{"formula": "initially bare Si(111), with adatoms and rest atoms (2×2), after adsorbing 5.9 HF per nm²", "case": "1.53 nm² cell", "xc": "r2SCAN+rVV10", "remark": "a rebuilt layer, which a real surface needn't reach; from a provisional projection", "mean F-Si ICOHP for added F bonded to 1 Si [eV]": -8.69, "mean F-Si bond order (ICOBI) for added F bonded to 1 Si": 0.69}